r2SCAN with HSE06 band edges gives interstitial Mg in zinc-blende ZnSe (space group F-43m) (remark: a further charge may be stable; a lower state may be missing) a highest stable charge of 2 e and a lowest stable charge of 0.00 e.

DD-RSH-CAM gives a gallium substitutional on molybdenum in 3R-MoS2 (remark: this method missed its lab check) a highest stable charge of 0.00 e.

HSE06 predicts that a tantalum substitutional on hafnium in monoclinic HfO2 (space group P2_1/c) (remark: this method missed its lab check) has a highest stable charge of 1 e and a lowest stable charge of -1 e.

HSE06 gives Mg on Ba's site in tetragonal BaTiO3 (space group P4mm) (remark: the perfect host is probably unstable at 0 K) a highest stable charge of 4 e and a lowest stable charge of 0.00 e.

r2SCAN with HSE06 band edges predicts that a sodium substitutional on titanium in rutile (TiO2) has a highest stable charge of 1 e and a lowest stable charge of -3 e.

HSE06 predicts that a nitrogen substitutional on oxygen in HfZrO4 (space group P2_1) (ordered alloy structure, 2a position with a local environment of 2 Zr, 1 Hf and 1 O, site–neighbour distances averaging 2.21 Å) (remark: a further charge may be stable; a charge may not be stable; the carriers may be the host's own; not checked against measurements) has a highest stable charge of 5 e.

DD-RSH-CAM predicts that scandium on a lattice site in diamond (C) (remark: a charge may not be stable; this method missed its lab check) has a highest stable charge of 2 e.

DD-RSH-CAM gives a copper substitutional on gallium in CuAu-ordered GaAlAs2 (space group P-4m2) (ordered alloy) (remark: this method missed its lab check) a highest stable charge of 0.00 e and a lowest stable charge of -2 e.

DD-RSH-CAM predicts that a zirconium substitutional on germanium in cristobalite-like GeSe2 (space group I-42d) (remark: a charge may not be stable; a further charge may be stable) has a highest stable charge of 2 e.

HSE06 predicts that hydrogen in an interstitial position in InSb (remark: this method missed its lab check) has a highest stable charge of 1 e and a lowest stable charge of 0.00 e.

DD-RSH-CAM predicts that a carbon substitutional on indium in InN (remark: a further charge may be stable; this method missed its lab check) has a highest stable charge of 1 e and a lowest stable charge of 0.00 e.

DD-RSH-CAM predicts that an yttrium substitutional on aluminum in InAl7N8 (space group Cm) (ordered-alloy cell, site 2a, N coordination number 4, mean interatomic distance to these N atoms 1.91 Å) (remark: a further charge may be stable) has a highest stable charge of 1 e and a lowest stable charge of 0.00 e.

r2SCAN+rVV10 with HSE06 band edges predicts that a gadolinium substitutional on germanium in rhombohedral GeTe (remark: this method missed its lab check) has a highest stable charge of 1 e and a lowest stable charge of 0.00 e.

r2SCAN+rVV10 with HSE06 band edges predicts that a tin substitutional on molybdenum in 2H-MoSe2 has a highest stable charge of 1 e and a lowest stable charge of -2 e.

r2SCAN with HSE06 band edges gives S on O's site in B-Ta2O5 (space group C2/c) (on the 4e site with 2 Ta neighbours at a mean 1.91 Å) (remark: a further charge may be stable) a highest stable charge of 6 e and a lowest stable charge of 0.00 e.

DD-RSH-CAM predicts that potassium in an interstitial position in rutile SnO2 (space group P4_2/mnm) (remark: a lower state may be missing; this method missed its lab check) has a highest stable charge of 1 e and a lowest stable charge of 0.00 e.

DD-RSH-CAM predicts that an yttrium substitutional on aluminum in AlN has a highest stable charge of 1 e and a lowest stable charge of 0.00 e.

HSE06 gives Pt-substitutional Co in freestanding ML 1T-PtSe2 a highest stable charge of 0.00 e and a lowest stable charge of -1 e.

r2SCAN+rVV10 with HSE06 band edges gives a silver substitutional on cadmium in hexagonal CdS (remark: a further charge may be stable; this method missed its lab check) a highest stable charge of 0.00 e and a lowest stable charge of -1 e.

r2SCAN with HSE06 band edges predicts that a hydrogen substitutional on oxygen in corundum (Al2O3) (remark: the carriers may be the host's own; a further charge may be stable; this method missed its lab check) has a highest stable charge of 1 e and a lowest stable charge of -1 e.

DD-RSH-CAM predicts that a gallium substitutional on zinc in ZnTe (remark: this method missed its lab check) has a highest stable charge of 1 e and a lowest stable charge of -1 e.

HSE06 gives titanium in an interstitial position in h-BN (space group P6_3/mmc) (remark: a lower state may be missing; this method missed its lab check) a highest stable charge of 2 e and a lowest stable charge of -1 e.

r2SCAN+rVV10 with HSE06 band edges predicts that Zr on Al's site in In3AlAs4 (space group P-43m) (an ordered alloy) (remark: this method missed its lab check) has a highest stable charge of 1 e and a lowest stable charge of 0.00 e.

DD-RSH-CAM predicts that a tungsten substitutional on titanium in cubic perovskite SrTiO3 (remark: a further charge may be stable) has a highest stable charge of 2 e and a lowest stable charge of 0.00 e.